First-principles data

hydrogen transfer to the surface (SiH2I2* → SiHI2* + H*) on Si-terminated TaSi2(10-12) with an initial Si adatom density of 11.8 nm⁻² (supercell area of 1.53 nm²) was studied in optB88-vdW//rev-vdW-DF2 (remark: not checked against measurements), where its Δ_rE for separately adsorbed species equals -1.11 eV.